Compound & Space group & System & Theory & Remark & Result \\
\hline
Ni3 Sn1 & Pmmn, orthorhombic & - & PBEsol & - & density of states within about 0.4 eV of the Fermi energy 0.790 states/eV per atom \\
Ir1 K1 La1 O4 & I4mm, tetragonal & nitrogen replacing oxygen (next to 1 Ir), 25% N-doped & PBE & doubtful & density of states within about 0.4 eV of the Fermi energy 0.789 states/eV per atom \\
C1 Hf1 N1 Zr1 & P4/mmm, tetragonal & - & PBEsol & - & density of states within about 0.4 eV of the Fermi energy 0.225 states/eV per atom \\
Nb1 S4 W1 & Pmma, orthorhombic & - & r2SCAN+D3(BJ) & - & density of states within about 0.4 eV of the Fermi energy 0.437 states/eV per atom \\
C1 In1 & Fm-3m, cubic & neutral boron interstitial defect, 32-atom simulation cell & r2SCAN & - & density of states within about 0.4 eV of the Fermi energy 0.481 states/eV per atom \\
Ce2 Ir9 La1 & R3m, rhombohedral & - & LDA & doubtful: the average over energy may be far from the value at the Fermi level itself, and can even change the other way & density of states within about 0.4 eV of the Fermi energy 1.294 states/eV per atom \\
Fe1 In1 O3 & P6_3/mmc, hexagonal & neutral indium vacancy, 30-atom simulation cell & PBEsol & doubtful & density of states within about 0.4 eV of the Fermi energy 0.380 states/eV per atom; spin polarization near the Fermi level -58.04 %; net spin magnetisation per cell 19.63 Bohr magnetons; maximum atom-resolved spin moment 2.730 Bohr magnetons \\
Cu4 K1 S3 & P4/mmm, tetragonal & - & PBEsol & - & density of states within about 0.4 eV of the Fermi energy 0.500 states/eV per atom \\
Ga1 In1 Pt1 & F-43m, cubic & lead replacing gallium, 1 in every 8 substituted & PBEsol & - & density of states within about 0.4 eV of the Fermi energy 0.445 states/eV per atom \\
TaSi2 & Fddd & Zr substituting for Ta, 25% Zr & LDA & - & density of states within about 0.4 eV of the Fermi energy 0.307 states/eV per atom \\
La1 Pd2 Si2 & I4/mmm, tetragonal & +1.5% biaxial strain in the (001) plane & rSCAN & - & density of states within about 0.4 eV of the Fermi energy 0.486 states/eV per atom \\
Ge1 Ir1 Mn2 & F-43m, cubic & tin replacing germanium, 1 in every 8 substituted & PBEsol & doubtful & density of states within about 0.4 eV of the Fermi energy 0.713 states/eV per atom; spin polarization near the Fermi level 74.15 %; net spin magnetisation per cell 24.03 Bohr magnetons; maximum atom-resolved spin moment 2.967 Bohr magnetons \\
Al2 Cu1 & Cmcm, orthorhombic & neutral copper vacancy, 36-atom simulation cell & PBE & - & density of states within about 0.4 eV of the Fermi energy 0.338 states/eV per atom \\
SrAuSi3 & I4mm & - & PBEsol & - & density of states within about 0.4 eV of the Fermi energy 0.286 states/eV per atom \\
Co3 Ru1 Si4 & R3, rhombohedral & aluminum replacing silicon (next to 6 Co, 1 Ru and 6 Si), 12.5% Al-doped & PBEsol & - & density of states within about 0.4 eV of the Fermi energy 0.591 states/eV per atom; spin polarization near the Fermi level -20.66 %; net spin magnetisation per cell 2.122 Bohr magnetons; maximum atom-resolved spin moment 0.336 Bohr magnetons \\
Co2 Pd1 Pt1 Si4 & Pm, monoclinic & - & r2SCAN & - & density of states within about 0.4 eV of the Fermi energy 0.230 states/eV per atom \\